Relaxed structures from a DFT study of C on Si's site next to interstitial Na in SiO2 (P3221)

They can include metastable forms and reference structures, such as a clean host or a free molecule. Learned potentials proposed many of the starting structures, and made any amorphous part.

A periodic cell (CNaO96Si47, charge +2, net moment 1 μB), relaxed in HSE06:
145
Lattice="-12.4556 4.3147 0 -2.4911 -12.9442 0 7.4733 4.3147 10.9336" pbc="T T T"
Si -3.668 -6.458 0.027
Si -8.634 -6.358 0.003
Si -11.129 -2.04 0.015
Si -6.194 -10.667 0.088
Si -6.171 -2.132 0.065
Si -8.555 2.134 0.076
O -12.172 -6.318 0.481
O -4.691 -10.438 0.613
O -7.201 -6.11 0.691
O -2.238 -6.106 0.677
O -9.706 -1.754 0.702
O -12.244 2.628 0.713
O -4.757 -1.854 0.779
O -7.168 2.267 0.84
O -2.227 -11.214 0.976
O -2.274 -2.558 0.97
O -9.687 -6.831 1.134
O -12.212 -2.449 1.134
O -9.774 1.793 1.056
O -4.721 -6.844 1.182
O -7.246 -2.546 1.187
O -4.638 1.845 1.321
Si -3.622 -10.894 1.733
Si -11.165 -6.598 1.722
Si -6.167 -6.576 1.834
Si -1.194 -6.524 1.828
Si -3.631 -2.301 1.836
Si -8.673 -2.226 1.85
Si -11.168 2.092 1.805
Si -6.09 1.975 1.999
O -1.607 0.691 2.444
O -11.618 -7.917 2.522
O -6.681 -7.93 2.539
O -9.217 -3.57 2.548
O 0.772 -3.592 2.467
O -1.682 -7.863 2.576
O -4.08 -3.645 2.625
O -11.184 -5.325 2.718
O -3.475 -9.731 2.842
O -6.483 0.614 2.758
O -6.037 -5.409 2.948
O -1.125 -5.344 2.919
O -8.527 -1.052 2.943
O -3.414 -1.133 2.919
O 1.472 -1.098 2.932
O -6.077 3.212 3.03
Si -10.278 -4.27 3.526
Si -2.61 -8.634 3.639
Si -0.173 -4.244 3.601
Si -2.528 0.033 3.591
Si -10.064 4.332 3.638
Si -7.595 -8.622 3.668
Si -5.097 -4.331 3.676
Si -7.59 -0.02 3.748
O -11.222 -3.171 4.23
O -1.103 -3.118 4.272
O -3.486 1.149 4.25
O 1.427 1.117 4.308
O -3.597 -7.589 4.421
O -8.534 -7.5 4.352
O -6.043 -3.237 4.388
O -8.516 1.14 4.365
O -9.444 -5.042 4.684
O 0.73 -4.945 4.739
O -1.703 -9.329 4.771
O -1.592 -0.587 4.75
O -9.145 3.66 4.777
O -4.154 3.652 4.785
O -4.284 -5.082 4.877
O -6.821 -0.777 4.951
Si -8.886 -6.354 5.392
Si 1.2 -6.344 5.368
Si -1.18 -1.99 5.422
Si -3.66 2.25 5.414
Si -3.672 -6.413 5.499
Si 1.268 2.237 5.45
Si -8.661 2.294 5.484
Si -6.259 -2.15 5.554
O -9.777 -1.824 5.984
O 0.237 -1.845 6.157
O -2.268 2.52 6.176
O 2.685 2.506 6.173
O -7.24 2.574 6.191
O -2.308 -6.143 6.265
O -7.541 -5.901 6.279
O -4.884 -1.878 6.333
O -2.299 -2.434 6.495
O -4.756 1.713 6.472
O 0.217 -6.809 6.561
O -7.364 -2.726 6.624
O 2.737 -2.498 6.603
O 0.214 1.743 6.562
O -7.312 6.077 6.603
O -4.738 -6.954 6.733
Si -8.787 -2.148 7.189
Si -6.097 2.161 7.238
Si -1.17 -6.59 7.337
Si 1.296 -2.283 7.288
Si -3.659 -2.245 7.305
Si -1.197 2.029 7.277
Si 3.711 2.051 7.317
C -5.49 -6.85 7.736
O -1.613 -7.968 8.037
O -3.983 -3.691 7.996
O 0.844 -3.655 8.012
O -1.702 0.685 8
O -3.734 5.106 8.03
O 3.1 -7.696 8.09
O -8.521 -0.858 8.091
O 3.26 0.708 8.057
O -5.761 3.477 8.136
Na -7.51 -4.606 8.172
O -6.575 0.952 8.176
O -1.052 -5.425 8.437
O 1.376 -1.113 8.394
O -1.031 3.202 8.379
O 3.874 3.254 8.385
O -5.572 -5.774 8.455
O -3.538 -1.131 8.455
Si -7.546 0.01 9.041
Si -0.11 -4.312 9.135
Si 2.342 -0.068 9.137
Si -2.609 0.001 9.141
Si -0.061 4.244 9.127
Si -4.913 4.42 9.082
Si 2.21 -8.557 9.152
Si -4.745 -4.433 9.164
O -5.984 -3.561 9.732
O -5.807 5.608 9.667
O -1.051 -3.189 9.802
O -3.551 1.109 9.842
O -1.017 5.354 9.825
O -6.614 -1.002 9.888
O 1.432 0.993 9.927
O 1.249 -7.581 9.96
O 3.97 -3.415 9.986
O 5.822 3.675 10.104
O 3.325 -0.841 10.151
O 0.844 3.532 10.243
O -4.1 3.656 10.21
O -3.844 -5.054 10.299
O 0.776 -5.015 10.287
O -1.666 -0.672 10.259
Si -6.141 -2.256 10.761
Si 6.303 2.326 10.886

A periodic cell (CNaO96Si47, charge +1), relaxed in HSE06:
145
Lattice="-12.4556 4.3147 0 -2.4911 -12.9442 0 7.4733 4.3147 10.9336" pbc="T T T"
Si -6.269 -10.711 0.029
Si -3.65 -6.353 0.049
Si -11.142 -2.086 0.006
O 0.014 -1.788 0.623
O -2.257 -11.286 0.735
O -4.786 -10.578 0.656
O -7.198 -6.16 0.651
O -9.725 -1.82 0.72
O -4.779 -1.694 0.694
O -12.179 -6.075 0.801
O -2.24 -6.024 0.752
O -9.93 1.899 0.813
O -7.399 2.582 0.772
O -2.407 -2.725 1.134
O -12.221 -2.517 1.119
O -7.229 -2.52 1.087
O -9.689 -6.845 1.152
O -4.714 -6.811 1.171
O -4.866 1.922 1.168
Si -3.591 -10.979 1.664
Si -11.268 2.095 1.679
Si -6.175 -6.597 1.815
Si -1.169 -6.53 1.843
Si -8.638 -2.272 1.82
Si -3.785 -2.251 1.833
Si -11.087 -6.571 1.894
Si -6.291 2.164 1.886
O 0.792 -3.575 2.449
O -1.489 0.601 2.442
O -6.661 -7.971 2.497
O -1.663 -7.884 2.549
O -9.078 -3.644 2.539
O -4.386 -3.544 2.549
O -11.621 -7.928 2.564
O -6.696 0.79 2.63
O -3.376 -9.797 2.731
O 1.387 -1.047 2.754
O -8.494 -1.11 2.927
O -3.479 -1.08 2.886
O -6.134 -5.453 2.951
O -10.924 -5.439 3.023
O -1.01 -5.395 2.969
O -6.152 3.345 2.986
Si -2.59 -8.676 3.594
Si -0.071 -4.276 3.631
Si -2.496 -0.003 3.565
Si -10.134 4.28 3.589
Si -7.585 -8.582 3.671
Si -5.196 -4.363 3.665
Si -10.001 -4.297 3.687
Si -7.581 -0.035 3.7
O -3.398 1.176 4.177
O -10.95 -3.167 4.329
O 1.328 1.016 4.296
O -3.594 -7.665 4.368
O -1.015 -3.195 4.354
O -8.342 -7.403 4.468
O -6.124 -3.358 4.505
O -8.561 0.985 4.464
O -4.141 -5.093 4.64
O -1.669 -9.391 4.703
O 0.905 -4.956 4.724
O -9.25 3.514 4.69
O -4.158 3.607 4.738
O -6.641 -0.796 4.78
O -1.671 -0.698 4.761
O -9.075 -4.921 4.856
Si -3.672 -6.423 5.409
Si 1.316 -6.339 5.446
Si -3.66 2.218 5.374
Si 1.263 2.179 5.412
Si -1.204 -2.061 5.483
Si -8.701 2.225 5.481
Si -8.566 -6.265 5.586
Si -6.235 -2.15 5.56
O 2.734 2.355 6.038
O -2.245 -6.137 6.09
O -7.267 2.574 6.131
O 0.201 -1.779 6.213
O -2.301 2.491 6.189
O -4.831 -1.939 6.32
O -9.776 -1.799 6.273
O -7.219 -5.909 6.426
O -4.799 1.634 6.359
O 0.22 -6.827 6.515
O -4.722 -6.738 6.603
O -2.3 -2.56 6.566
O 2.715 -2.493 6.641
O 0.211 1.79 6.572
O -7.195 6.169 6.634
O -7.323 -2.571 6.677
Si -1.196 -6.581 7.231
Si 3.771 2.032 7.219
Si -6.126 2.079 7.159
Si 1.28 -2.231 7.321
Si -1.209 2.052 7.289
Si -6.033 -6.355 7.433
Si -3.679 -2.336 7.366
Si -8.72 -2.234 7.39
O -1.66 -7.959 7.923
O 0.801 -3.599 8.017
O -1.679 0.689 8.013
O 3.356 0.694 8.01
O -6.659 0.803 7.983
O -4.021 -3.765 8.116
O -5.767 3.298 8.144
O 3.273 -7.87 8.245
O 3.743 3.303 8.226
O -4.039 5.319 8.276
O -1.06 -5.431 8.357
O 1.413 -1.059 8.419
O -1.083 3.241 8.378
O 3.953 -5.364 8.455
O -3.524 -1.164 8.455
O -5.771 -5.145 8.552
Si 2.137 -8.663 9.117
Si -0.136 -4.336 9.096
C -4.83 -4.238 9.094
Si -7.509 0.039 9.109
Si -2.592 -0.029 9.131
Si 2.389 0.013 9.114
Si -5.017 4.339 9.099
Si -0.128 4.352 9.053
O -5.625 -3.194 9.646
O -1.014 5.549 9.685
Na -7.475 -4.328 9.84
O -1.094 -3.268 9.83
O -3.545 1.056 9.84
O 1.484 1.155 9.798
O -6.152 5.234 9.828
O 1.213 -7.62 9.897
O 4.037 -3.248 9.939
O -4.099 -4.816 10.094
O -6.459 -0.731 10.077
O 0.822 -5.042 10.188
O -1.648 -0.722 10.236
O 3.309 -0.717 10.219
O 5.506 3.396 10.175
O -4.138 3.587 10.212
O 0.755 3.662 10.213
Si -5.964 -2.063 10.812
Si -1.242 6.683 10.801
Si -1.173 -2.092 10.932
Si 6.063 2.058 10.924
Si 1.285 2.307 10.905

A periodic cell (CNaO96Si47, net moment 1 μB), relaxed in HSE06:
145
Lattice="-12.4556 4.3147 0 -2.4911 -12.9442 0 7.4733 4.3147 10.9336" pbc="T T T"
Si -6.206 -10.692 0.033
Si -3.719 -6.286 0.008
Si -1.279 -2.183 0.029
O -4.783 -10.44 0.727
O -7.28 -6.163 0.737
O -2.285 -6.078 0.714
O -9.709 -1.82 0.732
O -4.751 -1.799 0.687
O -12.294 2.503 0.677
O -7.309 2.558 0.695
O -2.263 -11.181 0.915
O -12.313 -5.84 0.865
O -9.799 1.891 1.006
O -9.829 -6.777 1.064
O -4.765 -6.822 1.115
O -12.219 -2.489 1.08
O -7.219 -2.547 1.105
O -4.814 1.869 1.143
O -2.315 -2.609 1.16
Si -3.617 -10.923 1.738
Si -6.189 -6.602 1.831
Si -1.183 -6.561 1.791
Si -11.216 -6.478 1.836
Si -8.63 -2.289 1.836
Si -3.737 -2.27 1.847
Si -11.187 2.069 1.792
Si -6.243 2.115 1.835
O -6.639 -7.98 2.534
O -11.702 -7.887 2.47
O -1.601 -7.935 2.507
O -9.103 -3.658 2.535
O -1.593 0.643 2.455
O -11.626 0.699 2.505
O -4.258 -3.598 2.577
O -6.687 0.743 2.554
O -3.438 -9.79 2.873
O -1.038 -5.406 2.917
O -3.539 -1.08 2.909
O 1.402 -1.083 2.889
O -6.12 3.283 2.946
O -6.081 -5.451 2.956
O -8.464 -1.145 2.961
O -10.95 -5.446 3.055
Si -2.538 -8.667 3.584
Si -0.103 -4.313 3.637
Si -2.552 0.001 3.586
Si -10.084 4.312 3.597
Si -7.6 -8.622 3.657
Si -5.16 -4.35 3.68
Si -10.014 -4.311 3.696
Si -7.539 -0.04 3.682
O -3.503 -7.565 4.254
O -1.028 -3.205 4.346
O -3.465 1.14 4.259
O -8.451 -7.471 4.393
O -6.107 -3.295 4.432
O -10.911 -3.169 4.386
O -8.512 1.006 4.425
O 1.432 1.053 4.365
O -1.626 -9.343 4.731
O -4.188 -5.066 4.75
O -1.666 -0.701 4.731
O -9.115 3.564 4.651
O -9.069 -4.958 4.832
O 0.83 -5.002 4.757
O -6.55 -0.742 4.755
O -4.201 3.595 4.77
Si -3.662 -6.444 5.391
Si -3.672 2.225 5.428
Si 1.305 -6.35 5.503
Si -8.604 -6.332 5.52
Si -6.208 -2.122 5.538
Si -1.206 -2.058 5.472
Si -8.662 2.239 5.453
Si 1.31 2.233 5.452
O -2.276 -6.142 6.143
O 0.2 -1.764 6.204
O -7.247 2.522 6.169
O -2.282 2.523 6.185
O 2.739 2.47 6.156
O -7.205 -6.047 6.279
O -4.822 -2.017 6.339
O 2.629 -6.037 6.356
O -4.74 -7.011 6.454
O 0.19 -6.879 6.538
O -4.764 1.678 6.483
O -7.37 -2.485 6.576
O -2.291 -2.536 6.553
O 2.697 -2.474 6.561
O 0.224 1.802 6.561
O -7.201 6.129 6.611
Si -6.137 2.048 7.242
Si -1.212 -6.593 7.265
Si -6.032 -6.533 7.264
Si 1.289 -2.227 7.299
Si -1.198 2.035 7.276
Si 3.809 2.051 7.279
Si -3.671 -2.399 7.396
Si -8.693 -2.168 7.413
O -1.687 0.659 7.947
O -1.69 -7.956 7.98
O 0.8 -3.591 8.001
O 3.355 0.698 8.023
O -3.817 -3.849 8.103
O -6.63 0.756 8.055
O 3.335 -7.856 8.172
O -5.62 -5.249 8.213
O -4.076 5.216 8.182
O -5.878 3.276 8.254
O -1.049 -5.43 8.37
O -3.488 -1.195 8.446
O 1.459 -1.081 8.422
O -1.05 3.168 8.417
O 3.902 3.253 8.356
O 3.953 -5.322 8.508
C -4.339 -4.938 8.636
Si 2.321 -8.64 9.15
Si -0.124 -4.327 9.097
Si -2.575 -0.049 9.095
Si 2.369 0.043 9.124
Si -5.029 4.319 9.117
Si -0.122 4.291 9.099
Si -7.612 0.153 9.193
O -5.925 -2.582 9.544
O 3.839 -2.994 9.698
O 1.406 1.177 9.742
O -1.074 -3.267 9.847
O -3.5 1.057 9.82
O -1.075 5.388 9.789
O 1.371 -7.616 9.931
Na -6.921 -4.391 9.937
O -6.082 5.279 9.88
O -4.209 -5.036 9.995
O 0.832 -5.048 10.177
O -1.584 -0.698 10.187
O 5.773 3.499 10.195
O -4.087 3.59 10.191
O 3.247 -0.562 10.336
O 0.805 3.655 10.253
O -6.807 -0.303 10.511
Si -6.145 -1.773 10.842
Si -1.213 6.589 10.841
Si -1.217 -2.077 10.93
Si -3.639 2.225 10.921
Si 1.293 2.272 10.917

A periodic cell (CNaO96Si47, charge +2, net moment 1 μB), relaxed in DD-r2SCAN (41.7% exact exchange):
145
Lattice="-12.2604 4.2471 0 -2.4521 -12.7414 0 7.3562 4.2471 10.7833" pbc="T T T"
Si -3.622 -6.329 0.032
Si -6.066 -2.075 0.043
Si -10.941 -1.977 0
Si -6.087 -10.463 0.084
Si -8.41 2.118 0.071
O -11.949 -6.222 0.451
O -4.579 -10.261 0.569
O -7.054 -6.023 0.637
O -2.172 -6.024 0.628
O -9.507 -1.726 0.643
O -4.637 -1.833 0.711
O -12.001 2.593 0.661
O -7.003 2.223 0.775
O -2.157 -11.067 0.998
O -2.189 -2.526 0.993
O -9.502 -6.739 1.138
O -11.982 -2.4 1.137
O -9.571 1.745 1.088
O -4.619 -6.754 1.208
O -7.089 -2.532 1.18
O -4.519 1.812 1.328
Si -3.562 -10.756 1.705
Si -10.983 -6.542 1.698
Si -6.078 -6.503 1.808
Si -1.169 -6.453 1.794
Si -3.568 -2.298 1.802
Si -8.525 -2.233 1.804
Si -10.986 2.025 1.777
Si -5.98 1.905 1.961
O -11.464 -7.873 2.433
O -9.108 -3.576 2.44
O 0.718 -3.591 2.375
O -1.629 0.624 2.352
O -6.632 -7.844 2.476
O -1.672 -7.801 2.487
O -4.047 -3.643 2.538
O -11.022 -5.326 2.743
O -6.402 0.539 2.668
O -3.442 -9.641 2.848
O -5.987 -5.368 2.936
O -1.146 -5.315 2.914
O -3.4 -1.167 2.916
O -8.414 -1.107 2.933
O 1.411 -1.145 2.94
O -6.008 3.099 3.023
Si -10.13 -4.224 3.474
Si -0.202 -4.192 3.539
Si -2.521 0.018 3.531
Si -7.517 -8.508 3.627
Si -2.584 -8.516 3.587
Si -5.05 -4.275 3.615
Si -9.936 4.242 3.583
Si -7.495 -0.043 3.687
O -11.061 -3.109 4.137
O -1.105 -3.044 4.176
O 1.385 1.123 4.207
O -3.458 1.15 4.159
O -8.459 -7.399 4.302
O -3.554 -7.449 4.326
O -5.977 -3.155 4.279
O -8.406 1.14 4.251
O -9.266 -4.915 4.648
O -1.677 -9.154 4.735
O 0.703 -4.847 4.686
O -1.578 -0.547 4.696
O -9.022 3.625 4.741
O -4.104 3.617 4.749
O -4.233 -4.974 4.826
O -6.734 -0.737 4.918
Si -8.706 -6.226 5.325
Si 1.197 -6.237 5.282
Si -1.132 -1.94 5.336
Si -3.575 2.225 5.336
Si -3.599 -6.295 5.412
Si 1.282 2.212 5.37
Si -8.504 2.261 5.392
Si -6.151 -2.109 5.471
O -9.579 -1.801 5.849
O -7.26 -5.757 6.029
O 0.302 -1.816 6.014
O 2.719 2.445 6.034
O -7.062 2.518 6.034
O -2.16 2.474 6.034
O -2.218 -6.041 6.125
O -4.757 -1.861 6.195
O -2.195 -2.39 6.444
O -4.61 1.683 6.432
O 0.266 -6.709 6.497
O 2.757 -2.481 6.541
O 0.281 1.714 6.514
O -7.213 -2.704 6.554
O -7.102 6.058 6.593
O -4.597 -6.844 6.676
Si -8.648 -2.161 7.077
Si -5.984 2.097 7.127
Si -1.136 -6.508 7.225
Si 1.303 -2.277 7.173
Si -3.577 -2.233 7.198
Si -1.15 1.969 7.17
Si 3.685 1.997 7.219
C -5.395 -6.756 7.629
O -1.689 0.629 7.845
O -1.612 -7.884 7.879
O 3.009 -7.661 7.9
O -3.918 -3.676 7.851
O 0.809 -3.64 7.855
O 3.226 0.634 7.893
O -3.712 5.015 7.856
O 3.825 -5.169 8.035
Na -7.443 -4.639 8.048
O -6.51 0.878 7.999
O -5.707 3.386 8.058
O 1.351 -1.141 8.298
O -1.04 3.11 8.295
O 3.742 3.152 8.334
O -5.501 -5.709 8.363
O -1.054 -5.383 8.353
O -3.509 -1.147 8.363
Si -7.476 0.007 8.916
Si -4.859 4.365 8.942
Si 2.128 -8.429 9.02
Si -4.69 -4.36 9.031
Si -0.135 -4.241 9.001
Si 2.287 -0.059 8.996
Si -2.595 0.004 9.005
Si -0.089 4.182 8.996
O -5.732 5.571 9.489
O -5.916 -3.468 9.554
O -1.069 -3.097 9.612
O -1.034 5.317 9.639
O 1.38 1.05 9.695
O -3.521 1.139 9.654
O 1.205 -7.396 9.773
O 3.847 -3.294 9.782
O -6.549 -0.933 9.823
O 5.694 3.655 9.999
O 3.223 -0.759 10.086
O -1.671 -0.622 10.15
O 0.797 3.535 10.149
O -4.042 3.655 10.086
O -3.82 -4.936 10.196
O 0.738 -4.876 10.187
Si -6.042 -2.208 10.616
Si 6.215 2.315 10.736
Si -1.141 -1.994 10.774

A periodic cell (CNaO96Si47, charge +1), relaxed in DD-r2SCAN (41.7% exact exchange):
145
Lattice="-12.2604 4.2471 0 -2.4521 -12.7414 0 7.3562 4.2471 10.7833" pbc="T T T"
Si -6.157 -10.513 0.034
Si -8.494 -6.274 0.012
Si -1.385 -2.196 0.014
Si -10.95 -2.021 0.018
Si -3.581 -6.229 0.06
O -4.666 -10.403 0.609
O -7.04 -6.055 0.63
O -12.204 2.492 0.586
O -2.152 -5.932 0.707
O -9.52 -1.784 0.682
O -4.652 -1.687 0.655
O -7.218 2.539 0.729
O -2.18 -11.129 0.762
O -11.935 -5.975 0.761
O -9.721 1.88 0.866
O -7.067 -2.486 1.126
O -9.486 -6.751 1.179
O -4.595 -6.697 1.208
O -2.314 -2.677 1.192
O -11.973 -2.481 1.155
O -4.732 1.88 1.201
Si -3.527 -10.838 1.647
Si -11.084 2.038 1.67
Si -6.064 -6.515 1.81
Si -1.134 -6.456 1.824
Si -8.491 -2.263 1.809
Si -3.72 -2.246 1.828
Si -10.898 -6.502 1.873
Si -6.169 2.1 1.87
O -6.574 -7.888 2.447
O 0.744 -3.571 2.381
O -1.51 0.54 2.371
O -11.465 -7.863 2.48
O -1.657 -7.816 2.464
O -8.973 -3.631 2.479
O -4.34 -3.549 2.48
O -6.604 0.725 2.563
O -3.346 -9.699 2.75
O 1.329 -1.088 2.79
O -8.385 -1.143 2.946
O -3.477 -1.108 2.914
O -10.776 -5.411 3.03
O -6.064 -5.416 2.975
O -1.029 -5.362 2.98
O -6.07 3.247 2.991
Si -2.572 -8.542 3.549
Si -2.494 -0.007 3.525
Si -7.488 -8.451 3.636
Si -5.147 -4.292 3.634
Si -9.881 -4.239 3.647
Si -0.104 -4.217 3.587
Si -10.002 4.213 3.55
Si -7.492 -0.032 3.662
O -3.373 1.194 4.091
O -10.827 -3.099 4.245
O 1.291 1.061 4.193
O -3.557 -7.494 4.267
O -1.029 -3.11 4.266
O -8.244 -7.254 4.381
O -6.063 -3.242 4.405
O -8.462 1.031 4.351
O -4.108 -4.959 4.649
O -1.664 -9.19 4.692
O 0.865 -4.847 4.698
O -1.661 -0.643 4.733
O -9.126 3.524 4.691
O -4.111 3.588 4.733
O -8.963 -4.805 4.834
O -6.572 -0.724 4.785
Si -3.598 -6.3 5.345
Si -3.58 2.201 5.312
Si 1.265 2.175 5.343
Si 1.305 -6.226 5.377
Si -1.163 -2.002 5.411
Si -8.549 2.221 5.412
Si -8.421 -6.145 5.519
Si -6.123 -2.084 5.501
O 2.745 2.327 5.922
O -2.157 -6.045 5.979
O -7.097 2.527 6.009
O -9.559 -1.785 6.13
O 0.262 -1.748 6.083
O -2.196 2.446 6.065
O -4.697 -1.905 6.198
O -7.053 -5.804 6.302
O -4.66 1.603 6.332
O 0.274 -6.711 6.496
O -2.2 -2.507 6.53
O 0.272 1.752 6.525
O -4.593 -6.652 6.557
O 2.73 -2.458 6.598
O -7.037 6.074 6.598
O -7.148 -2.531 6.651
Si -1.163 -6.496 7.149
Si -6.018 2.009 7.072
Si 3.722 1.971 7.129
Si 1.279 -2.225 7.221
Si -1.161 1.991 7.196
Si -5.92 -6.274 7.337
Si -3.596 -2.311 7.277
Si -8.575 -2.229 7.291
O -1.651 -7.871 7.798
O -6.594 0.725 7.825
O 0.765 -3.596 7.857
O -1.66 0.632 7.877
O 3.268 0.627 7.86
O -3.967 -3.737 7.982
O 3.198 -7.802 8.093
O -5.719 3.183 8.111
O -4.012 5.199 8.126
O 3.648 3.191 8.173
O -1.082 -5.378 8.296
O -1.079 3.146 8.306
O 3.84 -5.326 8.386
O -3.489 -1.174 8.391
O 1.364 -1.1 8.355
O -5.681 -5.1 8.475
Si -0.146 4.277 8.943
Si 2.069 -8.532 9.005
Si -0.163 -4.259 8.975
C -4.76 -4.173 8.976
Si -7.433 0.027 8.987
Si -2.571 -0.019 9.02
Si 2.32 0.005 8.996
Si -4.978 4.271 8.995
O -5.541 -3.123 9.486
O -1.027 5.481 9.534
O 1.424 1.164 9.633
O 1.168 -7.446 9.722
Na -7.372 -4.244 9.695
O -1.091 -3.149 9.653
O -3.508 1.1 9.667
O -6.101 5.196 9.673
O 3.941 -3.159 9.772
O -4.034 -4.708 9.987
O -6.388 -0.698 9.972
O 0.777 -4.908 10.1
O 3.236 -0.66 10.128
O 5.389 3.39 10.102
O -4.103 3.588 10.138
O 0.73 3.637 10.12
O -1.648 -0.654 10.161
Si -5.854 -2.02 10.666
Si -1.201 6.595 10.662
Si 1.277 2.281 10.766

A periodic cell (CNaO96Si47, net moment 1 μB), relaxed in DD-r2SCAN (41.7% exact exchange):
145
Lattice="-12.2604 4.2471 0 -2.4521 -12.7414 0 7.3562 4.2471 10.7833" pbc="T T T"
Si -6.105 -10.492 0.035
Si -8.54 -6.254 0.003
Si -3.645 -6.176 0.012
Si -1.266 -2.128 0.04
O -12.071 2.453 0.637
O -4.662 -10.274 0.668
O -7.111 -6.059 0.688
O -2.2 -5.977 0.668
O -9.507 -1.774 0.685
O -4.634 -1.772 0.653
O -7.145 2.515 0.661
O -12.059 -5.762 0.78
O -2.18 -11.022 0.911
O -9.615 -6.679 1.104
O -4.641 -6.717 1.144
O -7.063 -2.516 1.139
O -11.975 -2.443 1.111
O -9.604 1.874 1.054
O -2.24 -2.583 1.197
O -4.687 1.836 1.178
Si -3.544 -10.777 1.702
Si -6.079 -6.521 1.812
Si -1.149 -6.475 1.771
Si -11.029 -6.402 1.804
Si -8.49 -2.274 1.816
Si -3.674 -2.259 1.835
Si -11.013 2.02 1.781
Si -6.129 2.052 1.821
O -1.587 -7.853 2.437
O -11.55 -7.803 2.393
O -1.595 0.595 2.383
O -6.566 -7.895 2.468
O -9.007 -3.636 2.467
O -4.22 -3.588 2.512
O 0.786 -3.593 2.458
O -6.6 0.678 2.485
O -3.39 -9.68 2.859
O -1.059 -5.357 2.92
O -3.514 -1.1 2.917
O 1.334 -1.092 2.894
O -10.832 -5.393 3.039
O -6.015 -5.41 2.964
O -8.363 -1.169 2.967
O -6.048 3.181 2.956
Si -2.522 -8.528 3.533
Si -2.542 0.011 3.539
Si -9.964 4.255 3.549
Si -7.513 -8.486 3.616
Si -5.112 -4.283 3.642
Si -9.912 -4.241 3.643
Si -0.145 -4.24 3.602
Si -7.454 -0.038 3.637
O -3.477 -7.402 4.145
O -3.442 1.172 4.162
O -8.361 -7.316 4.295
O -6.037 -3.196 4.345
O -10.802 -3.084 4.286
O -1.061 -3.111 4.26
O -8.413 1.045 4.315
O 1.379 1.1 4.261
O -9.007 3.564 4.633
O -1.634 -9.141 4.717
O -4.15 -4.948 4.735
O 0.768 -4.882 4.748
O -6.485 -0.681 4.743
O -1.664 -0.634 4.708
O -8.98 -4.843 4.798
O -4.157 3.589 4.755
Si -3.593 -6.326 5.315
Si -8.471 -6.208 5.441
Si 1.281 -6.233 5.434
Si -1.183 -1.991 5.405
Si -8.519 2.235 5.379
Si -3.603 2.218 5.358
Si 1.301 2.233 5.384
Si -6.102 -2.061 5.476
O -2.193 -6.055 6.023
O 2.744 2.441 6.036
O -7.088 2.487 6.045
O -7.05 -5.943 6.135
O 0.247 -1.733 6.075
O -2.195 2.481 6.063
O -4.701 -1.961 6.223
O -9.621 -1.704 6.213
O -4.62 -6.914 6.397
O -4.643 1.658 6.44
O 0.234 -6.773 6.516
O -7.207 -2.458 6.541
O -2.207 -2.473 6.524
O 2.703 -2.435 6.516
O 0.274 1.776 6.52
O -7.046 6.034 6.567
Si -6.04 1.98 7.147
Si -5.939 -6.463 7.153
Si -1.188 -6.511 7.181
Si 1.277 -2.217 7.199
Si -1.164 1.981 7.182
Si 3.755 1.991 7.186
Si -3.607 -2.365 7.314
Si -8.556 -2.167 7.315
O 0.761 -3.583 7.848
O -1.672 0.607 7.812
O -1.697 -7.867 7.855
O -3.789 -3.828 7.942
O 3.265 0.634 7.868
O -6.576 0.674 7.884
O 3.246 -7.788 8.021
O -4.072 5.065 7.989
O -5.559 -5.23 8.154
O -5.84 3.146 8.224
O -1.077 -5.375 8.303
O -1.067 3.08 8.345
O 3.802 3.143 8.3
O 3.829 -5.285 8.436
O -3.457 -1.2 8.392
O 1.394 -1.109 8.35
C -4.291 -4.88 8.542
Si 2.24 -8.508 9.035
Si -0.161 -4.247 8.974
Si -2.56 -0.029 8.984
Si 2.301 0.03 9
Si -5.002 4.248 8.995
Si -0.156 4.217 8.991
Si -7.528 0.13 9.059
O -5.865 -2.534 9.358
O 3.764 -2.933 9.552
O -3.471 1.113 9.639
O 1.363 1.181 9.59
O -1.096 5.327 9.646
O 1.306 -7.44 9.746
O -1.087 -3.144 9.661
O -6.035 5.254 9.695
Na -6.836 -4.322 9.807
O -4.146 -4.92 9.891
O 0.774 -4.909 10.092
O -1.594 -0.618 10.115
O 5.636 3.495 10.124
O -4.061 3.604 10.109
O 3.18 -0.532 10.216
O 0.766 3.623 10.155
O -6.705 -0.293 10.363
Si -6.031 -1.746 10.665
Si -1.184 6.506 10.712
Si -3.57 2.235 10.775
Si 1.282 2.248 10.778
